Simulation summary

Compound; Space group; System; Method; Remark; E_form [eV]
MoW₇N₈; P2, No. 3; neutral Mo antisite on the W site (site 3 of 4), supercell size: 32 atoms, reference: pure elements; HSE06 hybrid DFT; doubtful: it includes the strain energy of another functional's geometry; -0.55
HfTiSnS6; P3m1; neutral Hf vacancy, 36-atom cell, from the pure elements; OFR2; doubtful: it includes the strain energy of another functional's geometry; 9.31
Bi₂Sc₂K₂Se; I4/mmm, No. 139; neutral Sc-site vacancy, supercell size: 35 atoms, reference: pure elements; r2SCAN meta-GGA; doubtful: the cell, or its vacuum, may be too small for this result; 2.14
IrCo5; Cm; neutral Co vacancy (site 2 of 5), 36-atom cell, Co-rich; PET-OMat-S (machine-learned potential); -; 1.86
Ge₅S₂Se₂Te; Cm, No. 8; neutral Te antisite on the Se site (site 2 of 2), supercell size: 30 atoms, reference: pure elements; DFT (PBEsol); -; 0.43
Pt₂ZrMg₃; Pmc2₁, No. 26; neutral Mg-site vacancy (next to 8 Mg, 5 Pt and 2 Zr), supercell size: 24 atoms, reference: pure elements; DFT-LDA; doubtful: it includes the strain energy of another functional's geometry; 2.24
Al6NP4As; Pm; neutral Al vacancy (site 2 of 6), 24-atom cell, from the pure elements; mBEEF; doubtful: it includes the strain energy of another functional's geometry; 4.28
Al5Ge; Cmmm; neutral B interstitial, 36-atom cell, Ge-rich; OFR2; doubtful: it includes the strain energy of another functional's geometry; 0.96